[HSE06 on r2SCAN geometries] amorphous In-Zn-O with In:Zn = 5:1, In atom (bonded to 6 O; 3.35 Å from the defect) at an O vacancy with one H 4.1 Å away (charge +1; as H on metal; the missing O was bonded to 4 In; the metals nearest to the vacant site are In at 2.2 Å, In at 2.3 Å, In at 2.5 Å, In at 2.7 Å and Zn at 2.9 Å) (remark: such values missed their lab check, which had only other elements; a learned potential made the glass): quadrupole coupling C_Q of ¹¹⁵In = 185 MHz